DFT results

Mo atom added to borophosphosilicate glass (3 B : 2 P : 14 Si), charge +2, Fermi level at mid-gap, mean over cells' lowest sites / PBEsol on r²SCAN geometries (remark: not checked against measurements; the glass is a bond-switching model) / solution energy (against bulk Mo) 5.05 eV / solution energy (against a free Mo atom) -2.06 eV
clean (10-10) surface of β-Si3N4, C atom (in C5H7O2; bonded to 3 H and C; one of 2 alike) of reacted acetylacetone (enol) (split into C5H7O2 (on Si) and H (on N)), coverage 0.76 per nm² / r²SCAN ΔSCF on r²SCAN+rVV10 geometries (remark: not checked against measurements; other products may be lower) / initial-state part of the C 1s shift (relative to C bonded to 3 H and C in gaseous Hacac, a mean over 2 such atoms) 1.54 eV